crystal & system & functional & remark & result \\
\hline
amorphous SiO2 with 4.1 Si-CH3 per nm² & B atom (in BCl2; bonded to 2 Cl, and to C of the surface) of reacted BCl3 (split into CH3BCl2 (with CH3 from the slab, with no bond to the surface) and Cl (on Si)), coverage 0.69 per nm² & HSE06 ΔSCF on r2SCAN+rVV10 geometries & not checked against measurements; one small patch, and a learned potential made the glass; other products may be lower & B 1s CLS relative to B coordinated to 3 Cl in an isolated BCl$_{3}$ molecule -2.31 eV \\
clean surface of InGaZnO$_{4}$ in the amorphous phase & B atom (in BCl2; bonded to 2 Cl, and to O of the surface) of reacted BCl3 (split into BCl2 (on O and Zn) and Cl (on Ga)), at a coverage of 0.86/nm² & HSE06 ΔSCF on r2SCAN+rVV10 geometries & not checked against measurements; one small patch, and a learned potential made the glass; other products may be lower & B 1s CLS relative to B coordinated to 3 Cl in an isolated BCl$_{3}$ molecule -1.00 eV \\
α-Al$_{2}$O$_{3}$ (0001) (hydroxylated, bridging OH: 15.3 nm⁻²) & B atom (in B2H5; bonded to 4 H and B) of the adsorbed product of the step O-H* + B2H6 → O-B2H5* + H2, at a coverage of 0.73/nm² & r2SCAN ΔSCF on r2SCAN+rVV10 geometries & not checked against measurements; the product may have lower forms & chemical shift ΔE$_{b}$ of the boron 1s binding energy relative to boron bonded to 4 hydrogen atoms and to boron in B$_{2}$H$_{6}$ vapour -2.81 eV; ΔBE_initial-state(B 1s) vs. B bonded to 4 H and B in B$_{2}$H$_{6}$(g) -1.39 eV; final-state contribution to the B 1s core-level shift relative to B bonded to 4 H and B in gas-phase B$_{2}$H$_{6}$ -1.42 eV \\
bare CoSi2(111), ending in a Si-Co-Si trilayer & B atom (in B2H5; bonded to 3 H and B, and to Si and Co of the surface) of reacted B2H6 (split into B2H5 (on Co and Si) and H (on Co)), coverage 0.91 per nm² & RPBE ΔSCF on r2SCAN+rVV10 geometries & not checked against measurements; other products may be lower & B 1s binding energy shift with respect to B bound to 4 H and another B in gaseous B$_{2}$H$_{6}$ (adsorbate-free surface's work function added) -2.05 eV \\